* monoclinic SnGeSeTe (Pm, monoclinic), ε_[010] = +0.8%, uniaxial: rev-vdW-DF2 volume 28 Å³/atom
* orthorhombic SnSiO4 (Cmmm, orthorhombic), ε_[001] = -1%, uniaxial: GGA-PBE (remark: without LO-TO splitting) highest zone-center phonon frequency 804 cm-1
* InGa5P6 (Cm): HSE06@PBE computed smallest direct gap 2.232 eV
* hexagonal Ta2NbN3 (P-62m, hexagonal), -0.5% isotropic strain within the (0001) plane: GGA-PBE strain normal to the (0001) plane 0.176 %
* rhombohedral AgAuBr2 (R-3m, rhombohedral): r²SCAN (remark: doubtful: the gap is so narrow that the bands may be crossed or inverted) computed band gap 0.1 eV
* orthorhombic Hf2ZrGeO8 (Pmm2, orthorhombic): GGA-PBE density 8.027 g/cm³, mean distance to the nearest neighbour 2.011 Å, lattice constant a 3.532 Å, lattice constant b 3.545 Å, lattice constant c 10.72 Å, mean distance from the Ge site to its 4 nearest neighbours 1.972 Å
* ZrAsBr, 2D form, +1% equibiaxial in-plane strain: GGA-PBEsol (remark: doubtful) ionization energy 6.2 eV
* monoclinic InGaAl2As2Sb2 (Pm, monoclinic), +1.2% isotropic strain within the (001) plane: GGA-PBE computed band gap 0.0 eV